DFT results

crystal  space group  case  method  result
praseodymium oxytelluride (Pr2O2Te)  I4/mmm  (0 0 1) slab, terminated by half a layer of Te, with Pr beneath  r2SCAN  out-of-plane displacement of outer tellurium atoms (positive away from the slab centre) -0.29 Å
MgZnSe2  Pmn21  V_{Zn}  r2SCAN+rVV10 with HSE06 band edges  zero-phonon energy for electron capture at a centre of charge -1 1.46 eV; Franck–Condon relaxation energy on electron trapping by the -1 charge state 0.48 eV; average vibrational quantum for electron capture by a centre of charge -1 30 meV; lower bound on the electron–phonon coupling strength (Huang–Rhys S) for electron capture at defect charge -1 16.2; classical barrier for electron capture by multiphonon emission at a center of charge -1 0.49 eV; peak photon energy emitted if electron capture by the -1 charge state is radiative 0.98 eV
InAl2N3(1 0 0)  Cmc21  InN-terminated, with Al beneath, from the bulk band edges  HSE06  EA 2.59 eV
Ca2RuIrO6  C2/m  Ir and Ru on each other's sites, charge: 0  r2SCAN  formation energy of a pair of neighbouring anti-site defects -0.06 eV